Computed values

IGZO (InGaZnO4) (space group #10), Zn on the Ga site complexed with a Sn-for-Ga substitution, cation-ordered cell, minimum-energy defect configuration for every charge state by HSEsol (remark: not checked against measurements) → algebraically smallest eigenvalue of P_ij, the elastic dipole tensor, in the 0 charge state (positive if the crystal expands) 9.9 eV, intermediate principal elastic dipole component, charge 0 (sign convention: positive = expansive) 11.7 eV, largest principal value of the elastic dipole tensor in charge state 0 (positive for lattice expansion) 11.7 eV
monoclinic HfO2 (space group P21/c), vanadium (V, which isn't a vacancy) on Hf's site, in its lowest form at each charge by DD-r2SCAN (remark: not checked against measurements) → lowest principal value of the elastic dipole tensor for q = +1, E_F = E_VBM (positive = expansive) -16.1 eV, second-largest principal value of the elastic dipole tensor P_ij at q = +1 with the Fermi level at the valence band edge (positive sign for expansion) -7.4 eV, highest principal component of the elastic dipole tensor, P_max (charge state +1, Fermi level at the valence band maximum, positive for expansion of the host) 1.7 eV
bixbyite In2O3 (space group Ia-3), interstitial H next to interstitial O, in its lowest form at each charge by HSE06 (remark: not checked against measurements) → lowest principal value of the elastic dipole tensor for q = -1, E_F = E_VBM (positive = expansive) 8.1 eV, second-largest principal value of the elastic dipole tensor P_ij at q = -1 with the Fermi level at the valence band edge (positive sign for expansion) 15.3 eV, highest principal component of the elastic dipole tensor, P_max (charge state -1, Fermi level at the valence band maximum, positive for expansion of the host) 15.3 eV
β-silicon nitride, N monovacancy complexed with a B-for-Si substitution, charge-state-specific ground-state geometry by DD-r2SCAN (remark: not checked against measurements) → algebraically smallest eigenvalue of P_ij, the elastic dipole tensor, in the 0 charge state (positive if the crystal expands) -19.6 eV, intermediate principal elastic dipole component, charge 0 (sign convention: positive = expansive) -19.0 eV, largest principal value of the elastic dipole tensor in charge state 0 (positive for lattice expansion) -3.1 eV